Simulation summary

According to r2SCAN meta-GGA, YPd3 in I4/mmm has an ω_p of 3.62 eV, a square root of the mean-square Fermi velocity of 4.39 ×10⁵ m/s, a product of electrical resistivity ρ and carrier mean free path λ of 19.6 ×10⁻¹⁶ Ω m², a smallest intraband plasma frequency of 3.58 eV, a maximum plasma frequency of 3.69 eV and a product of bulk resistivity and mean free path (ρ_0λ) along the optimal axis of 18.8 ×10⁻¹⁶ Ω m².